Calculated properties

DFT-r2SCAN predicts that CuZn3Ga (Cmcm) has a plasma frequency of 7.09 eV, a r.m.s. Fermi speed of 11.6 ×10⁵ m/s, a ρλ of 12.1 ×10⁻¹⁶ Ω m², a smallest intraband plasma frequency of 5.82 eV, a maximum plasma energy ħω_p of 7.66 eV and a resistivity–mean free path product along the best axis of 10.5 ×10⁻¹⁶ Ω m².
DFT-r2SCAN predicts that SmRh6Ge4 (P-6m2) has a plasma frequency of 3.13 eV, a r.m.s. Fermi speed of 4.10 ×10⁵ m/s, a ρλ of 22.7 ×10⁻¹⁶ Ω m², a smallest intraband plasma frequency of 2.89 eV, a maximum plasma energy ħω_p of 3.55 eV and a resistivity–mean free path product along the best axis of 18.5 ×10⁻¹⁶ Ω m².
r2SCAN+rVV10 gives Y6InSe5 (C2/m) a plasma frequency of 3.96 eV, a r.m.s. Fermi speed of 6.38 ×10⁵ m/s, a ρλ of 20.7 ×10⁻¹⁶ Ω m², a smallest intraband plasma frequency of 3.74 eV, a maximum plasma energy ħω_p of 4.12 eV and a resistivity–mean free path product along the best axis of 19.6 ×10⁻¹⁶ Ω m².
DFT-r2SCAN gives MoPt2Ge2Si (Pmc21) a plasma frequency of 3.48 eV, a r.m.s. Fermi speed of 5.91 ×10⁵ m/s, a ρλ of 25.2 ×10⁻¹⁶ Ω m², a smallest intraband plasma frequency of 2.57 eV, a maximum plasma energy ħω_p of 3.97 eV and a resistivity–mean free path product along the best axis of 20.6 ×10⁻¹⁶ Ω m².
DFT-r2SCAN predicts that Cu3SiO4 (I-42m) has a plasma frequency of 0.96 eV, a r.m.s. Fermi speed of 0.83 ×10⁵ m/s, a ρλ of 47.1 ×10⁻¹⁶ Ω m², a smallest intraband plasma frequency of 0.73 eV, a maximum plasma energy ħω_p of 1.06 eV and a resistivity–mean free path product along the best axis of 40.2 ×10⁻¹⁶ Ω m².
DFT-r2SCAN predicts that Hf2ZnAl3 (R-3m) has a plasma frequency of 3.26 eV, a r.m.s. Fermi speed of 4.54 ×10⁵ m/s, a ρλ of 21.7 ×10⁻¹⁶ Ω m², a smallest intraband plasma frequency of 3.11 eV, a maximum plasma energy ħω_p of 3.33 eV and a resistivity–mean free path product along the best axis of 20.7 ×10⁻¹⁶ Ω m².
r2SCAN+rVV10 gives PbCl3F4 (P-1) a plasma frequency of 0.57 eV, a r.m.s. Fermi speed of 1.12 ×10⁵ m/s, a ρλ of 215 ×10⁻¹⁶ Ω m², a smallest intraband plasma frequency of 0.34 eV, a maximum plasma energy ħω_p of 0.70 eV and a resistivity–mean free path product along the best axis of 134 ×10⁻¹⁶ Ω m².
DFT-r2SCAN predicts that Sr3Pd4Si4 (Immm) has a plasma frequency of 3.87 eV, a r.m.s. Fermi speed of 5.19 ×10⁵ m/s, a ρλ of 18.1 ×10⁻¹⁶ Ω m², a smallest intraband plasma frequency of 2.45 eV, a maximum plasma energy ħω_p of 4.77 eV and a resistivity–mean free path product along the best axis of 12.7 ×10⁻¹⁶ Ω m².